{"formula": "Cu2GeTeS2", "sg": "Imm2", "case": "Fe_Cu defect", "xc": "r2SCAN, against HSE06's band edges", "donor level below the CBM [eV]": 0.53, "depth ΔE of the deepest defect level from the closer of Ec and Ev [eV]": 0.48, "peak emission energy Eem of the defect [eV]": 0.40, "classical carrier capture barrier ΔEb [eV]": 0.33}
{"formula": "CdInPS", "sg": "R3m", "case": "vanadium at the In position", "xc": "r2SCAN+rVV10, against HSE06's band edges", "donor level below the CBM [eV]": 1.25, "depth ΔE of the deepest defect level from the closer of Ec and Ev [eV]": 0.33, "peak emission energy Eem of the defect [eV]": 1.00, "classical carrier capture barrier ΔEb [eV]": 1.03}
{"formula": "Mg2SnGeN4", "sg": "Pmn21", "case": "O_i defect", "xc": "r2SCAN, against HSE06's band edges", "donor level below the CBM [eV]": 1.55, "acceptor level above the VBM [eV]": 2.32, "depth ΔE of the deepest defect level from the closer of Ec and Ev [eV]": 1.18}
{"formula": "Bi24V2O41", "sg": "P222", "case": "S_V defect", "xc": "r2SCAN, against HSE06's band edges", "donor level below the CBM [eV]": 0.36, "acceptor level above the VBM [eV]": 2.44, "depth ΔE of the deepest defect level from the closer of Ec and Ev [eV]": 0.36}
{"formula": "ScGa7N8", "sg": "Cm", "case": "Mg_i defect", "xc": "a hydrogen-like model (on r2SCAN's band mass)", "remark": "a hydrogen-like estimate", "donor level below the CBM [eV]": 0.03, "depth ΔE of the deepest defect level from the closer of Ec and Ev [eV]": 0.11}
{"formula": "AgCuHgSiSe4", "sg": "I-4", "case": "H_i defect", "xc": "a hydrogen-like model (on r2SCAN's band mass)", "remark": "a hydrogen-like estimate", "donor level below the CBM [eV]": 0.01, "depth ΔE of the deepest defect level from the closer of Ec and Ev [eV]": 0.01}
{"formula": "Ru2SeS3", "sg": "P21", "case": "Bi_Ru defect", "xc": "a hydrogen-like model (on r2SCAN's band mass)", "remark": "a hydrogen-like estimate", "donor level below the CBM [eV]": 0.01}
{"formula": "Sn3GeO5", "sg": "P21", "case": "Li_i defect", "xc": "r2SCAN, against HSE06's band edges", "donor level below the CBM [eV]": 0.64, "acceptor level above the VBM [eV]": 1.69, "depth ΔE of the deepest defect level from the closer of Ec and Ev [eV]": 0.64}
{"formula": "Sb8Se3S9", "sg": "P-1", "case": "Zn_i defect", "xc": "r2SCAN+rVV10, against HSE06's band edges", "donor level below the CBM [eV]": 0.71, "depth ΔE of the deepest defect level from the closer of Ec and Ev [eV]": 0.71}
{"formula": "Zn2SnSiP4", "sg": "I-4", "case": "Cu_i defect", "xc": "r2SCAN, against HSE06's band edges", "donor level below the CBM [eV]": 0.08, "acceptor level above the VBM [eV]": 1.87, "depth ΔE of the deepest defect level from the closer of Ec and Ev [eV]": 0.08}
{"formula": "X2-scandium oxyorthosilicate", "case": "Zn_i defect", "xc": "r2SCAN, against HSE06's band edges", "donor level below the CBM [eV]": 1.84, "acceptor level above the VBM [eV]": 5.49, "depth ΔE of the deepest defect level from the closer of Ec and Ev [eV]": 1.84}
{"formula": "Ca5Zr3F22", "sg": "P21212", "case": "Ag_i defect", "xc": "r2SCAN, against HSE06's band edges", "donor level below the CBM [eV]": 1.49, "depth ΔE of the deepest defect level from the closer of Ec and Ev [eV]": 1.65, "acceptor level above the VBM [eV]": 6.29}
{"formula": "Hf7SiO16", "sg": "P1", "case": "interstitial F", "xc": "r2SCAN, against HSE06's band edges", "donor level below the CBM [eV]": 4.47, "acceptor level above the VBM [eV]": 1.63, "depth ΔE of the deepest defect level from the closer of Ec and Ev [eV]": 1.63}
{"formula": "wurtzite aluminum nitride", "case": "Ge_N defect", "xc": "r2SCAN, against HSE06's band edges", "donor level below the CBM [eV]": 3.11, "acceptor level above the VBM [eV]": 3.11, "depth ΔE of the deepest defect level from the closer of Ec and Ev [eV]": 2.49, "peak emission energy Eem of the defect [eV]": 2.43, "classical carrier capture barrier ΔEb [eV]": 2.18}
{"formula": "InGa7Sb8", "sg": "F-43m", "case": "Ca on In's site", "xc": "r2SCAN+rVV10, against HSE06's band edges", "donor level below the CBM [eV]": 0.45, "acceptor level above the VBM [eV]": 0.16, "depth ΔE of the deepest defect level from the closer of Ec and Ev [eV]": 0.16}
{"formula": "n = 3 Ruddlesden–Popper Sr4Ti3O10", "case": "Bi_Ti defect", "xc": "r2SCAN, against HSE06's band edges", "donor level below the CBM [eV]": 0.76, "acceptor level above the VBM [eV]": 2.66, "depth ΔE of the deepest defect level from the closer of Ec and Ev [eV]": 0.76}
{"formula": "Hg3CdTe4", "sg": "P-43m", "case": "S_i defect", "xc": "r2SCAN+rVV10, against HSE06's band edges", "donor level below the CBM [eV]": 0.30, "depth ΔE of the deepest defect level from the closer of Ec and Ev [eV]": 0.03}
{"formula": "CuHg2BSe4", "sg": "I-4", "case": "F_i defect", "xc": "a hydrogen-like model (on r2SCAN's band mass)", "remark": "a hydrogen-like estimate", "donor level below the CBM [eV]": 0.00, "depth ΔE of the deepest defect level from the closer of Ec and Ev [eV]": 0.00}
{"formula": "Bi2ZrO5", "sg": "Pnma", "case": "Co on Zr's site", "xc": "r2SCAN, against HSE06's band edges", "donor level below the CBM [eV]": 2.26, "acceptor level above the VBM [eV]": 0.38, "depth ΔE of the deepest defect level from the closer of Ec and Ev [eV]": 0.62}
{"formula": "Al7BN8", "sg": "Cm", "case": "interstitial Se", "xc": "r2SCAN, against HSE06's band edges", "donor level below the CBM [eV]": 3.35, "acceptor level above the VBM [eV]": 2.73, "depth ΔE of the deepest defect level from the closer of Ec and Ev [eV]": 2.36}
{"formula": "Rb2US4", "sg": "I4/mmm", "case": "N_i defect", "xc": "r2SCAN+rVV10, against HSE06's band edges", "donor level below the CBM [eV]": 0.89, "acceptor level above the VBM [eV]": 0.76, "depth ΔE of the deepest defect level from the closer of Ec and Ev [eV]": 0.61}
{"formula": "Mg2C", "sg": "Fm-3m", "case": "interstitial Au", "xc": "r2SCAN, against HSE06's band edges", "donor level below the CBM [eV]": 0.20, "depth ΔE of the deepest defect level from the closer of Ec and Ev [eV]": 0.28}
{"formula": "MgHg2CdS4", "sg": "I-42m", "case": "O_i defect", "xc": "r2SCAN+rVV10, against HSE06's band edges", "donor level below the CBM [eV]": 1.20, "depth ΔE of the deepest defect level from the closer of Ec and Ev [eV]": 0.54}
{"formula": "N-niobium(V) oxide", "case": "Be_i defect", "xc": "a hydrogen-like model (on r2SCAN's band mass)", "remark": "a hydrogen-like estimate", "donor level below the CBM [eV]": 0.00, "depth ΔE of the deepest defect level from the closer of Ec and Ev [eV]": 0.01}
{"formula": "Ga2SiS", "sg": "I-42d", "case": "Cr_Ga defect", "xc": "r2SCAN, against HSE06's band edges", "donor level below the CBM [eV]": 1.82, "acceptor level above the VBM [eV]": 1.24, "depth ΔE of the deepest defect level from the closer of Ec and Ev [eV]": 0.87}
{"formula": "LaYO2(O2)", "sg": "Cm", "case": "N_O defect", "xc": "r2SCAN, against HSE06's band edges", "donor level below the CBM [eV]": 3.58, "acceptor level above the VBM [eV]": 2.77}
{"formula": "Bi4As2S3", "sg": "P-3m1", "case": "C_i defect", "xc": "a hydrogen-like model (on r2SCAN+rVV10's band mass)", "remark": "a hydrogen-like estimate", "donor level below the CBM [eV]": 0.00, "depth ΔE of the deepest defect level from the closer of Ec and Ev [eV]": 0.02}
{"formula": "orthorhombic Y2TiO5", "case": "Br_i defect", "xc": "r2SCAN, against HSE06's band edges", "donor level below the CBM [eV]": 3.67, "acceptor level above the VBM [eV]": 1.52, "depth ΔE of the deepest defect level from the closer of Ec and Ev [eV]": 1.52}
{"formula": "β-indium(III) sulfide", "case": "Zn_In defect", "xc": "r2SCAN, against HSE06's band edges", "donor level below the CBM [eV]": 0.96, "depth ΔE of the deepest defect level from the closer of Ec and Ev [eV]": 0.91, "EA − EV of the dopant [eV]": 0.91}
{"formula": "Cd5ZnO6", "sg": "C2/m", "case": "Ge_i defect", "xc": "a hydrogen-like model (on r2SCAN's band mass)", "remark": "a hydrogen-like estimate", "donor level below the CBM [eV]": 0.00, "depth ΔE of the deepest defect level from the closer of Ec and Ev [eV]": 0.06}
{"formula": "CaMo2O7", "sg": "P21", "case": "Cu on Ca's site", "xc": "r2SCAN, against HSE06's band edges", "donor level below the CBM [eV]": 4.22, "depth of the deepest Cu level [eV]": 1.69, "acceptor level above the VBM [eV]": 3.40}
{"formula": "CaSc2Se4", "sg": "Fd-3m", "case": "H_i defect", "xc": "r2SCAN+rVV10, against HSE06's band edges", "donor level below the CBM [eV]": 0.81, "acceptor level above the VBM [eV]": 1.80, "depth ΔE of the deepest defect level from the closer of Ec and Ev [eV]": 0.81}